Calculations on a rutile-type TiO2–ZrO2 superlattice with (110) interfaces (3/1 cation monolayers per period, unstressed, Pm symmetry, axes as in the undistorted rutile cell, a ≤ b) with PBEsol (remark: the same calculation in r2SCAN+rVV10 missed its lab check; the rutile cell can't hold a distortion that may lower it; functionals give different space groups; the cell is polar, so this may be a frozen ferroelectric's response; undoped rutile TiO2 comes out much too soft) yield a soft-mode wavenumber along a of 124 cm^-1, a b-axis soft-mode frequency of 124 cm^-1, a soft-mode frequency along the c axis of 79 cm^-1, a soft-mode fraction of the ionic dielectric tensor component ε_ion,aa of 0.67, a soft-mode share of the b-axis lattice permittivity of 0.67 and a soft-mode fraction of the ionic dielectric constant along c of 0.31. With PBEsol, we obtain for Ga-doped anatase TiO2 with 2 Ga substituting for Ti and 1 oxygen vacancy per 8 formula units (stress-free C2/m cell, most stable atomic arrangement found, axes from the ideal anatase unit cell (a ≤ b)) (remark: the same calculation in r2SCAN+rVV10 missed its lab check; the anatase cell is probably only metastable) a soft-mode wavenumber along a of 290 cm^-1, a b-axis soft-mode frequency of 59 cm^-1, a soft-mode frequency along the c axis of 302 cm^-1, a soft-mode fraction of the ionic dielectric tensor component ε_ion,aa of 0.26, a soft-mode share of the b-axis lattice permittivity of 0.11 and a soft-mode fraction of the ionic dielectric constant along c of 0.23. Calculations on Ge-doped SrTiO3 perovskite (1 Ge replacing Ti per 4 f.u.) (P4/m, stress-free, axes apc ≤ bpc ≤ cpc) with r2SCAN+rVV10 (remark: this method missed its lab check; omits the quantum motion that keeps real SrTiO3 non-polar) yield a soft-mode wavenumber along a of 100 cm^-1, a b-axis soft-mode frequency of 100 cm^-1, a soft-mode frequency along the c axis of 122 cm^-1, a soft-mode fraction of the ionic dielectric tensor component ε_ion,aa of 0.80, a soft-mode share of the b-axis lattice permittivity of 0.80 and a soft-mode fraction of the ionic dielectric constant along c of 0.80. Calculations on TiO2 in the rutile structure with La on 2 of the Ti sites and 1 O site left vacant in 8 formula units (SnO2-clamped (110) epitaxial film, most stable arrangement identified, space group P1, ideal rutile axis convention with a ≤ b) with r2SCAN+rVV10 (remark: this method missed its lab check; the rutile cell is probably only metastable; the rutile cell is partly reconstructed; functionals disagree on how polar it is; for one orientation of the dopants; r2SCAN+rVV10 missed a lab check of how strain shifts anatase's soft mode; undoped rutile TiO2 comes out much too soft) yield a soft-mode wavenumber along a of 160 cm^-1, a b-axis soft-mode frequency of 158 cm^-1, a soft-mode frequency along the c axis of 57 cm^-1, a soft-mode fraction of the ionic dielectric tensor component ε_ion,aa of 0.10, a soft-mode share of the b-axis lattice permittivity of 0.17 and a soft-mode fraction of the ionic dielectric constant along c of 0.14. With PBEsol, we obtain for a (111)-oriented rock-salt MgO/CaO superlattice (layers 1 and 1 cation planes thick, unstressed R-3m cell, pseudo-cubic axes ordered a ≤ b ≤ c) (remark: the same calculation in r2SCAN+rVV10 missed its lab check) a soft-mode wavenumber along a of 316 cm^-1, a b-axis soft-mode frequency of 316 cm^-1, a soft-mode frequency along the c axis of 316 cm^-1, a soft-mode fraction of the ionic dielectric tensor component ε_ion,aa of 0.66, a soft-mode share of the b-axis lattice permittivity of 0.66 and a soft-mode fraction of the ionic dielectric constant along c of 0.66. With PBEsol, we obtain for a rutile-type TiO2–SiO2 superlattice with (110) interfaces (2 and 2 cation planes in turn, stress-free, space group Pma2, the ideal rutile cell's axes a ≤ b) (remark: the same calculation in r2SCAN+rVV10 missed its lab check; functionals disagree on whether it's polar; the cell is polar, so this may be a frozen ferroelectric's response; undoped rutile TiO2 comes out much too soft) a soft-mode wavenumber along a of 192 cm^-1, a b-axis soft-mode frequency of 192 cm^-1, a soft-mode frequency along the c axis of 85 cm^-1, a soft-mode fraction of the ionic dielectric tensor component ε_ion,aa of 0.31, a soft-mode share of the b-axis lattice permittivity of 0.31 and a soft-mode fraction of the ionic dielectric constant along c of 0.67. With LDA, we obtain for TiO2 in the rutile structure ((001) layer strained 50% of the way to a lattice match with MoO2, symmetry I-4, ideal rutile parent-cell axes, a ≤ b) (remark: the same calculation in r2SCAN+rVV10 missed its lab check; r2SCAN+rVV10 missed a lab check of how strain shifts anatase's soft mode; undoped rutile TiO2 comes out much too soft) a soft-mode wavenumber along a of 116 cm^-1, a b-axis soft-mode frequency of 116 cm^-1, a soft-mode frequency along the c axis of 130 cm^-1, a soft-mode fraction of the ionic dielectric tensor component ε_ion,aa of 0.42, a soft-mode share of the b-axis lattice permittivity of 0.42 and a soft-mode fraction of the ionic dielectric constant along c of 0.95. Calculations on TiO2 in the rutile structure with Al on 2 of the Ti sites and 1 O site left vacant in 8 formula units ((110) film commensurately strained to a IrO2 substrate, minimum-energy configuration among those examined, Cm symmetry, ideal rutile axes ordered a ≤ b) with r2SCAN+rVV10 (remark: this method missed its lab check; the cell is polar, so this may be a frozen ferroelectric's response; r2SCAN+rVV10 missed a lab check of how strain shifts anatase's soft mode; undoped rutile TiO2 comes out much too soft) yield a soft-mode wavenumber along a of 158 cm^-1, a b-axis soft-mode frequency of 158 cm^-1, a soft-mode frequency along the c axis of 184 cm^-1, a soft-mode fraction of the ionic dielectric tensor component ε_ion,aa of 0.10, a soft-mode share of the b-axis lattice permittivity of 0.10 and a soft-mode fraction of the ionic dielectric constant along c of 0.40. With LDA, we obtain for Ca-doped BaTiO3 perovskite (4 Ca replacing Ba per 8 f.u.) (orthorhombic Pmm2, single special quasirandom structure, stress-free, pseudocubic axes a ≤ b ≤ c) (remark: the same calculation in r2SCAN+rVV10 missed its lab check; the perovskite cell's tilts and polarity may come from its cation order; the cell is polar, so this may be a frozen ferroelectric's response) a soft-mode wavenumber along a of 86 cm^-1, a b-axis soft-mode frequency of 41 cm^-1, a soft-mode frequency along the c axis of 168 cm^-1, a soft-mode fraction of the ionic dielectric tensor component ε_ion,aa of 0.35, a soft-mode share of the b-axis lattice permittivity of 0.74 and a soft-mode fraction of the ionic dielectric constant along c of 0.13. With LDA, we obtain for CaTiO3 perovskite (Pm phase under (001) epitaxial strain of -3%, referred to pseudocubic axes a ≤ b) (remark: the same calculation in r2SCAN+rVV10 missed its lab check; the cell is polar, so this may be a frozen ferroelectric's response; r2SCAN+rVV10 missed a lab check of how strain shifts anatase's soft mode) a soft-mode wavenumber along a of 225 cm^-1, a b-axis soft-mode frequency of 168 cm^-1, a soft-mode frequency along the c axis of 136 cm^-1, a soft-mode fraction of the ionic dielectric tensor component ε_ion,aa of 0.53, a soft-mode share of the b-axis lattice permittivity of 0.12 and a soft-mode fraction of the ionic dielectric constant along c of 0.35. With LDA, we obtain for a rutile-type TiO2–HfO2 superlattice with (100) interfaces (1 and 1 cation planes in turn, stress-free, space group Cmm2, the ideal rutile cell's axes) (remark: the same calculation in r2SCAN+rVV10 missed its lab check; the cell is polar, so this may be a frozen ferroelectric's response; undoped rutile TiO2 comes out much too soft) a soft-mode wavenumber along a of 186 cm^-1, a b-axis soft-mode frequency of 186 cm^-1, a soft-mode frequency along the c axis of 292 cm^-1, a soft-mode fraction of the ionic dielectric tensor component ε_ion,aa of 0.40, a soft-mode share of the b-axis lattice permittivity of 0.40 and a soft-mode fraction of the ionic dielectric constant along c of 0.95. With r2SCAN+rVV10, we obtain for oxygen-deficient Al-doped rutile TiO2 (4 Ti-site Al and 2 O vacancies in 16 f.u.) (lowest-energy configuration found, zero stress, space group C2/m, axes of the ideal rutile cell with a ≤ b) (remark: this method missed its lab check; undoped rutile TiO2 comes out much too soft) a soft-mode wavenumber along a of 277 cm^-1, a b-axis soft-mode frequency of 222 cm^-1, a soft-mode frequency along the c axis of 172 cm^-1, a soft-mode fraction of the ionic dielectric tensor component ε_ion,aa of 0.16, a soft-mode share of the b-axis lattice permittivity of 0.11 and a soft-mode fraction of the ionic dielectric constant along c of 0.20. With LDA, we obtain for CaHfO3 perovskite (P21/m phase, (001) film, biaxial strain of +1%, a ≤ b in pseudocubic notation) (remark: the same calculation in r2SCAN+rVV10 missed its lab check; r2SCAN+rVV10 missed a lab check of how strain shifts anatase's soft mode) a soft-mode wavenumber along a of 111 cm^-1, a b-axis soft-mode frequency of 80 cm^-1, a soft-mode frequency along the c axis of 180 cm^-1, a soft-mode fraction of the ionic dielectric tensor component ε_ion,aa of 0.11, a soft-mode share of the b-axis lattice permittivity of 0.28 and a soft-mode fraction of the ionic dielectric constant along c of 0.17. Calculations on perovskite SrTiO3 with 1 Ti replaced by Ta and 1 O by N in a supercell of 8 formula units (most stable configuration found, fully relaxed, P1 symmetry, pseudocubic a ≤ b ≤ c) with r2SCAN+rVV10 (remark: this method missed its lab check; the cell is polar, so this may be a frozen ferroelectric's response; omits the quantum motion that keeps real SrTiO3 non-polar) yield a soft-mode wavenumber along a of 44 cm^-1, a b-axis soft-mode frequency of 44 cm^-1, a soft-mode frequency along the c axis of 165 cm^-1, a soft-mode fraction of the ionic dielectric tensor component ε_ion,aa of 0.11, a soft-mode share of the b-axis lattice permittivity of 0.19 and a soft-mode fraction of the ionic dielectric constant along c of 0.16. With r2SCAN+rVV10, we obtain for rutile TiO2 with 1 Be for Ti and 1 W for Ti in 8 formula units (lowest arrangement found, stress-free, space group P1, the ideal rutile cell's axes a ≤ b) (remark: this method missed its lab check; the rutile cell is partly reconstructed; the cell is polar, so this may be a frozen ferroelectric's response; undoped rutile TiO2 comes out much too soft) a soft-mode wavenumber along a of 216 cm^-1, a b-axis soft-mode frequency of 142 cm^-1, a soft-mode frequency along the c axis of 269 cm^-1, a soft-mode fraction of the ionic dielectric tensor component ε_ion,aa of 0.34, a soft-mode share of the b-axis lattice permittivity of 0.28 and a soft-mode fraction of the ionic dielectric constant along c of 0.15. Calculations on anatase TiO2:Ga,V (1 Ga and 1 V at Ti sites, 8-formula-unit cell) (stress-free P-42m cell, most stable atomic arrangement found, axes from the ideal anatase unit cell (a ≤ b)) with PBEsol (remark: the same calculation in r2SCAN+rVV10 missed its lab check) yield a soft-mode wavenumber along a of 119 cm^-1, a b-axis soft-mode frequency of 119 cm^-1, a soft-mode frequency along the c axis of 302 cm^-1, a soft-mode fraction of the ionic dielectric tensor component ε_ion,aa of 0.14, a soft-mode share of the b-axis lattice permittivity of 0.14 and a soft-mode fraction of the ionic dielectric constant along c of 0.34.